Simulation summary

hydroxylated monoclinic HfO2(-111), with 2.3 terminal OH, 2.3 bridging OH and 2.3 H2O per nm², Br atom (bonded to Hf of the surface; accepting 2 H bonds from O) of reacted HBr (split into Br (on Hf) and H (on O)), coverage 0.76 per nm² / PBEsol ΔSCF on r2SCAN+rVV10 geometries (remark: not checked against measurements; other products may be lower) / Br 3d5/2 binding energy minus that of Br bonded to H in gaseous HBr: -3.98 eV
TaN in P-62m, Bi_N / PBEsol on r2SCAN geometries (remark: not checked against measurements; may not be converged with the cell's size) / dissolution energy of Bi with bulk Bi and N2 as reference states: 12.85 eV
the aqueous equilibrium [Cr(C4H4O6)(H2O)4]⁺ ⇌ [Cr(C4H3O6)(H2O)3] + H2O + H⁺, ligand, in any protonation state: L-tartrate / r2SCAN-D4/SMD//B3LYP-D4 with 12 explicit outer waters (remark: the same calculation in ωB97M-V/SMD missed its lab check; the method's mean absolute error on like measurements is 2.6 log units) / ionisation constant pKa at 25 °C: 1.0
3C-SiC in F-43m, Mn on Si's site, 3C polytype, charge -1, spin 2, about Cs symmetry, nucleus: Si with 4 C at 1.86 to 1.90 Å, 3.07 Å from the atom with the most spin, mean of 4 alike, the higher in isotropic coupling's size of 2 such / HSE06 / spin density integrated over the atom's Voronoi cell: 0.015 electrons / l = 0 projected spin population in the atom's PAW sphere: 0.004 electrons / p-projected spin magnetization within the atom's PAW sphere: 0.005 electrons
AlN (hexagonal, P63mc) with 2.78% P occupancy on the N site (1.3×10²¹ cm⁻³), regularly spaced neutral dopants, constrained to the pristine r2SCAN cell, no SO coupling / TASK on r2SCAN geometries (remark: not checked against measurements) / CBM shift upon doping, with host-core alignment: 0.001 eV / spectral weight retained by the conduction band edge: 91 % / P character of the CBM: 0.8 %
surface reaction SiH2Cl2(ad) → SiH2Cl(ad) + Cl(ad) on the Si termination of C54-TiSi2(111) in the presence of 15.4 preadsorbed F atoms per nm², simulation cell of 1.36 nm² in the surface plane / harmonic transition-state theory on optB88-vdW//rev-vdW-DF2 (remark: the same calculation in rev-vdW-DF2 missed its lab check on clean surfaces' barriers; the layer has a lower arrangement that the search missed; the surface itself rearranges; counts from the reactant's rearranged layer; may include a further rebuilding of the surface) / log10(s_r) at 300 °C, with s_r the reactive sticking coefficient without blocking by the layer: -15.0
pristine Al(111), ordered monolayer of the amine C18H39N (R-NH2 → RNH2*, R = octadecyl), 3.63 × 10¹⁴ molecules/cm², 1 per cell / optB88-vdW on rev-vdW-DF2 geometries (remark: not checked against measurements; a thicker slab binds a little more weakly) / SAM formation energy per molecule vs the unfunctionalized surface and gas-phase precursor (negative if exothermic): -2.78 eV
H2SO4 attack on a Ga(OH)2(H2O)-OGa(OH)2(H2O) cluster representing Ga2O3 with Ga–O bond rupture in aqueous medium, with 3 extra waters treated explicitly, 1 mol L⁻¹ preassembled etchant, metal first coordinates the incoming group / ωB97M-V/C-PCM//B3LYP-D4 (remark: this method missed its lab check; the metal has fewer neighbors than in many solids, so may react far more easily than its film; the metal may hold too few waters; ωB97M-V's barriers on metals are below measured ones; forms with a further bridge, which can be much lower, were left out) / log10(k_Eyring/s⁻¹) per bond at 25 °C with 1 mol/L pre-associated etchant: 1.9
rocksalt MgO, (Ti_Mg–Al_Mg) defect complex, charge +1, spin 1, about C2v symmetry, nucleus: Al with 6 O at 1.95 to 1.97 Å, part of the defect, 3.0 Å from the atom with the most spin / HSE06 (remark: the isotropic part lacks core polarization) / isotropic ²⁷Al HFCC: 11.1 MHz / axial part b of the aluminum-27 hyperfine interaction (A∥ = A_iso + 2b): 0.64 MHz
quartz (SiO2) in P3221, (Zr_Si–Zr_Si) defect complex, charge -1, spin 1/2, about C1 symmetry, nucleus: O with 1 Si at 1.59 Å and 1 Zr at 1.97 Å, 1.97 Å from the atom with the most spin / PBEsol on HSE06 geometries (remark: a lower, rearranged state exists) / ¹⁷O isotropic hyperfine coupling constant: -14.3 MHz / electron–nuclear dipolar coupling constant T for ¹⁷O (A∥ = A_iso + 2T): -2.34 MHz / e²qQ/h for ¹⁷O: -2.46 MHz / spin density integrated over the atom's Voronoi cell: 0.022 electrons
H2O(ads) → OH(ads) + H(ads) on Ru(10-15) at a C2H5 precoverage of 5.9 nm⁻², simulation cell of 1.35 nm² in the surface plane / rev-vdW-DF2 (remark: not checked against measurements; the layer rearranges into a lower form than its reference; the layer has a lower arrangement that the search missed; the search may have missed a lower arrangement of the layer) / ΔE of reaction with adsorbates at infinite separation: -0.64 eV
zincblende AlP, La_Al, charge-neutral / r2SCAN + T-matrix and Boltzmann transport (remark: this method missed its lab check) / 300 K lattice thermal conductivity at a defect density of 1E17 cm-3: 105 W/m·K / k_L (300 K, defect conc. 1e18 cm⁻³): 101 W/m·K / lattice thermal conductivity κ_l (300 K, 1e19 defects/cm³): 81.8 W/m·K / lattice thermal conductivity at 300 K for a defect concentration of 1 × 10²⁰ cm⁻³: 37.7 W/m·K / phononic thermal conductivity at 300 K with 1 × 10²¹ defects per cubic centimetre: 9.83 W/m·K